Calculated properties

bare monoclinic HfO2(001), C atom (in C3H7O; bonded to 3 H and C; one of 2 alike) of reacted iPrOH (split into C3H7O (on Hf) and H (on O)), coverage 0.95 per nm² by HSE06 ΔSCF on r2SCAN+rVV10 geometries (remark: not checked against measurements; the surface is metastable, as it has a lower form; other products may be lower) -> core-level C 1s binding-energy shift relative to C bonded to 3 H and C in gaseous iPrOH, a mean over 2 such atoms -0.63 eV
Al3Hf (I4/mmm), stoichiometric compound, Al3Ti-type (D0_22) structure by r2SCAN + transition-state theory with r2SCAN vibrations (remark: this method missed its lab check on diffusion in compounds; a lower path may exist) -> Ea(Hf, ⊥ c, 300 °C) for net transport, non-tracer 3.33 eV, log10[D_Hf (cm² s⁻¹)] for net mass transport, not tracer diffusion, at 100 °C, ⊥ c -48.0, log10[D_Hf (cm² s⁻¹)] for net mass transport, not tracer diffusion, at 300 °C, ⊥ c -32.3, log10[D_Hf (cm² s⁻¹)] for net mass transport, not tracer diffusion, at 400 °C, ⊥ c -27.9, pre-exponential factor of the net-transport (non-tracer) diffusion coefficient of Hf in the basal plane 0.001 cm²/s, basal-plane activation volume ΔV* of the net-transport diffusion coefficient of Hf (not the tracer coefficient) 0.39 atomic volumes
Ru(cymene)(chd)/purge/HCOOH/purge sequence for thermal ALD of Ru on Ru(10-11), doses: 10 Pa for 2 s then 100 Pa for 10 s, with 5 s purges, chd: 1,3-cyclohexadiene, cymene: p-cymene by a mean-field microkinetic model on rev-vdW-DF2 (worse than guessing on published processes) (remark: this model missed its lab check; the model has no sink for the precursor's carbon, so any that stays limits growth; no growth of Ru, with solid C favoured; that may be false, as this functional puts deposition too far uphill) -> net Ru growth per cycle at 100 °C 0.00 atoms/nm², net Ru growth per cycle at 200 °C 0.00 atoms/nm²
clean (110) facet of In0.5Ga0.5As, etch step COF2(g) → COF (on 1 As) + F (on 1 In) (COF2 breaking its C-F bond), 1.46 nm² surface cell by r2SCAN+rVV10 (remark: not checked against measurements; the alloy is an ordered stand-in; the path starts from an adduct; the saddle covers only a later part of the step; the saddle covers only part of the step) -> ΔE‡_rev 0.32 eV
amorphous In-Ga oxide (In:Ga = 1:5), O atom (bonded to 1 In and 2 Ga at 1.80 to 2.18 Å), defect-free, quenched sample 8 by r2SCAN with semicore states (remark: such values missed their lab check; a learned potential made the glass; the sign means little, as η is near 1) -> C_Q(¹⁷O) 3.99 MHz
RuCl2(CO)3 adsorbed on Ru/Si-terminated CsCl-type RuSi(110) precovered with 3.1 N(CH3)2 per nm², 0.97 nm² cell by rev-vdW-DF2 (remark: the surface itself rearranges) -> longest ruthenium-chlorine bond length in the adsorbate 2.53 Å
Langmuir–Hinshelwood step Si2H6* + Cl* → SiH3SiH2* + HCl* on Cl-precovered (9.2 Cl per nm²), Si-terminated TaSi2(10-12), surface cell area 1.53 nm² by RPBE//rev-vdW-DF2 (remark: the layer has a lower arrangement that the search missed; the barrier may be too high, as the path starts above the reactants' lowest state; the surface itself rearranges; may include a further rebuilding of the surface; the layer is metastable; the clean surface was searched harder than the layer; it binds differently on the clean surface) -> ETS(covered) − ETS(clean), both relative to the gas phase 3.67 eV
amorphous Ga-Zn oxide (Ga:Zn = 5:1), Ga atom (bonded to 6 O; to 5 O without the defect; 3.95 Å from the defect) at interstitial H (charge -1; as a hydroxyl; nearest metals Ga at 2.5 Å, Ga at 2.5 Å, Ga at 2.5 Å, Zn at 2.6 Å and Ga at 3.2 Å) by LAK on r2SCAN geometries (remark: such values missed their lab check; a learned potential made the glass; metals trap two of the electrons) -> gallium-71 quadrupolar coupling C_Q -19.6 MHz
a single Hf adatom at a B step (with a triangular microfacet) of Ag(111) by transition-state theory on PBEsol with r2SCAN+rVV10's prefactor (remark: the same calculation in r2SCAN+rVV10 missed its lab check on barriers; the adatom is metastable, as it's lower once it enters or rearranges the surface; the prefactor is assumed, and may be tenfold off; only a scale, as the barrier is under 3 kT) -> rate constant k(25 °C) per path for descent of the step by the exchange mechanism 2.3e+11 s⁻¹, rate constant k(100 °C) per path for descent of the step by the exchange mechanism 3.4e+11 s⁻¹, rate constant k(250 °C) per path for descent of the step by the exchange mechanism 5e+11 s⁻¹, rate constant k(400 °C) per path for descent of the step by the exchange mechanism 6.3e+11 s⁻¹
bond scission in adsorbed CH3CH(CH3)NCH yielding CH3C(CH3)NCH* + H* on the Ni/Si termination of NiSi(010) (Miller indices for b < a < c) by harmonic transition-state theory on rev-vdW-DF2 (remark: this method missed its lab check on barriers) -> log10 k_fwd (s⁻¹) at 200 °C 8.3, log10 k_fwd (s⁻¹) at 300 °C 9.0, log10 k_fwd (s⁻¹) at 400 °C 9.5, log₁₀(k_−1/s⁻¹), reverse step, per site with θ = 1 for each reacting adsorbate, T = 300 °C 9.4
4H-silicon carbide, point defect Au_{Si}, 4H polytype, charge +1, spin 1, on the hexagonal site of Si, about Cs symmetry, nucleus: Si with 4 C at 1.86 to 1.89 Å, 3.78 Å from the atom with the most spin, mean of 2 alike by HSE06 (remark: the ground state is unsure; the isotropic part lacks core polarization) -> weakest principal silicon-29 hyperfine coupling 9.63 MHz, middle principal silicon-29 HFC value by magnitude 10.1 MHz, ²⁹Si principal hyperfine coupling constant of largest magnitude 10.2 MHz
bixbyite indium oxide (Ia-3), Mo_{In}–N_{O} complex, charge state +1, total spin 1/2, In site with CN = 6 (avg. In–O 2.19 Å), point group ≈ C1 by HSE06 -> combined contribution of all indium atoms to the net spin magnetisation 0.03 electrons, combined contribution of all molybdenum atoms to the net spin magnetisation 0.88 electrons, combined contribution of all nitrogen atoms to the net spin magnetisation -0.07 electrons, combined contribution of all oxygen atoms to the net spin magnetisation 0.16 electrons
diffusion of the pair of substitutional W and a vacancy on Si sites in bulk C11b MoSi2 by PBEsol (remark: not checked against measurements) -> barrier to migration 1.12 eV
a-InGaZnO4, O atom (bonded to 1 In, 1 Ga and 1 Zn; to 2 Ga and 1 Zn without the defect; 2.79 Å from the defect) at interstitial H (charge +1; as a hydroxyl; nearest metals Ga at 2.3 Å, In at 2.5 Å, Zn at 2.5 Å, In at 2.8 Å and In at 3.4 Å) by HSE06 on r2SCAN geometries (remark: such values missed their lab check; a learned potential made the glass; includes a lasting rearrangement of the glass; the sign means little, as η is near 1) -> C_Q(¹⁷O) 4.74 MHz
H interstitial near Si3N4 on both polar faces of Al0.25Ga0.75N, 2.0 Å into Al0.25Ga0.75N from interface 2, N face (000-1) of Al0.25Ga0.75N against Si3N4, bonded to 1 N at charge +1 and to 3 Al at charge -1 by TASK (remark: one site in one model; shallow levels aren't counted) -> thermodynamically stable charge state for EF at the Al0.25Ga0.75N valence band maximum 1 e, stable charge state for the Fermi level at the Al0.25Ga0.75N conduction band minimum -1 e
Sn replacing Co at the coincident-site interface formed by Si-terminated CoSi2(111) and β-Si3N4(0001), most open Co site, solute density 1/0.49 nm⁻², coincidence cell 4:1, twist 0°, ε(Si3N4) = -1.2%, -1.2% by r2SCAN (remark: not checked against measurements; an idealized interface, with no sites tried inside the Si3N4; depends on the coverage, as the cell is narrow) -> solute segregation energy, referenced to a substitutional site in bulk CoSi2 (negative values favour segregation) -1.61 eV